crystal & space group & case & functional & remark & result \\
\hline
amorphous Al$_2$O$_3$ with 7.2×10¹⁴ OH/cm² & - & reaction [C2H2N3]* + Mo(CO)6 → [C2H2N3]Mo(CO)5* + CO at a full inhibitor layer of 1,2,4-triazole (bound by triazole + OH* → C2H2N3* + H2O; 2.7 per nm²), less one molecule per cell,, 10 Pa gas pressure, 1.11 nm² cell & transition-state theory on r2SCAN+rVV10 & not checked against measurements; an unconfirmed saddle; one patch of a glass that a learned potential made; the slab has a lower form; with estimated vibrations & log10 of the prefactor of the reaction from the adsorbed state in s⁻¹ (250 °C) 12.9; log10 of the rate constant of the reaction from the adsorbed state in s⁻¹ (250 °C) -0.3 \\
amorphous In-Ga-Zn oxide (In:Ga:Zn = 1:1:2) & - & O atom (neighbours Zn at 1.94 Å (which has 4 O), In at 2.16 Å (6 O), In at 2.21 Å (4 O), In at 2.22 Å (5 O); 2.89 Å from the defect) at an O vacancy holding two H (charge +1; as H2; the missing O was bonded to 2 In and 2 Zn; nearest metals In at 2.1 Å, Zn at 2.3 Å, In at 2.6 Å, Zn at 3.0 Å and Ga at 3.4 Å) & r2SCAN meta-GGA & not checked against measurements; a learned potential made the glass; it may ionize in a larger cell; this form is never the stable one in HSE06 & isotropic ¹⁷O hyperfine coupling -96.0 MHz; principal ¹⁷O hyperfine value (smallest in size) -87.0 MHz; principal ¹⁷O hyperfine value (middle in size) -87.0 MHz; principal ¹⁷O hyperfine value (largest in size) -112 MHz \\
Ru(0001), with a quarter layer of O in hcp hollows (2×2) & - & O atom (bonded to S, and to Ru of the surface) of intact adsorbed MeSO3H, coverage 0.99 per nm² & RPBE ΔSCF on r2SCAN+rVV10 geometries & its lab check passed, but had no case like this; at best metastable, as a reacted form is lower & core-level O 1s binding energy (from the Fermi level, calibrated to one measured line) 531.97 eV \\
decomposition of adsorbed Si$_2$H$_6$ to adsorbed SiH$_3$SiH$_2$ and adsorbed H on the silicon-terminated (10$\bar{1}$1) face of hexagonal MoSi$_2$ & - & - & harmonic transition-state theory on optB88-vdW//rev-vdW-DF2 & the same calculation in rev-vdW-DF2 missed its lab check on barriers; a bond is so stretched that an adsorbate may be little more than its pieces; the saddle is mainly another motion than the bond's breaking & log10 of the backward rate constant in s⁻¹ (300 °C, per site at unit coverages) 4.1 \\
Hf$_3$Cu$_4$Ge$_2$ & P$\bar{6}$2m & r²SCAN geometry & r2SCAN with spin–orbit coupling + Boltzmann transport with a constant mean free path & the same calculation in r2SCAN missed its lab check & ordinary weak-field Hall coefficient at 295 K (negative if electron-like) (field along a) -6.48 ×10⁻¹⁰ m³/C; ordinary weak-field Hall coefficient at 295 K (negative if electron-like) (field along c) 1.21 ×10⁻¹⁰ m³/C; ordinary weak-field Hall coefficient at 295 K (negative if electron-like) (averaged over directions) -3.92 ×10⁻¹⁰ m³/C \\
2H-MoSe2 & P63/mmc & interstitial Na, in the growth that favours it most, with chemical potentials relative to the elements of -1.39 eV for Na & r2SCAN+rVV10 with HSE06 band edges + a hydrogenic model with r2SCAN's band mass & a lower state may be missing; not checked against measurements & formation energy with Fermi level at valence band top (charge 0) 1.74 eV \\
4H-SiC & P63mc & Mg on Si's site, on the 2a site with 4 C neighbours at a mean 1.88 Å, with the pure elements as reservoirs & HSE06 hybrid DFT & a lower state may be missing; not checked against measurements & formation energy with Fermi level in mid gap 3.74 eV; most stable charge with Fermi level in mid gap -2 e; formation energy with Fermi level at valence band top (charge 0) 4.98 eV; formation energy with Fermi level at valence band top (charge -1) 5.68 eV; formation energy with Fermi level at valence band top (charge -2) 6.88 eV \\
free-standing (001) slab of monoclinic (P21/c) HfO$_2$ with 6 cation layers & - & 2×1 cell, bare, doped with 1 Al for Hf and 1 interstitial H per 53 Å² cell, dopants in the second cation layer & r2SCAN on r2SCAN+rVV10 geometries & not checked against measurements & solution energy (taking up corundum and H2O and giving off monoclinic HfO2) 0.563 eV per Al; change on doping in the vacuum-level step (face near the dopants minus far face) -0.26 eV \\
atomic H adsorbed on Rh(111) precovered with 10.2 H per nm² & - & 1.57 nm² cell & rev-vdW-DF2 & this method missed its lab check on clean surfaces; the clean surface's cell may differ in width & change in adsorption energy from the clean surface (positive if weaker) 0.04 eV \\
W & Im$\bar{3}$m & freestanding [110]-oriented nanowire, 1.04 nm in diameter,, 24 atoms per unit cell & RPBE on rescaled r2SCAN geometries & this method missed its lab check on elements' work functions & work function 4.19 eV \\
pair of neutral Mn and W atoms in vacuum & - & lowest electronic state found, head-on collision, vs. center-of-mass energy & scalar-relativistic Hartree-Fock & not checked against measurements & distance of closest approach (at 300 eV) 0.843 Å; distance of closest approach (at 1000 eV) 0.635 Å; distance of closest approach (at 3000 eV) 0.4588 Å \\
WN & Pm-3m & Ag on N's site & r2SCAN meta-GGA & not checked against measurements & solution energy (against bulk Ag and N2) 5.45 eV \\